{"compound": "VTiC2", "space_group": "P4/mmm", "method": "PET-MAD-S 1.6 (machine-learned potential)", "V/N [Å³ per atom]": 9.6}
{"compound": "L12 NiAu₃", "method": "MACE-MPA-0 (machine-learned potential)", "V/N [Å³ per atom]": 16.3}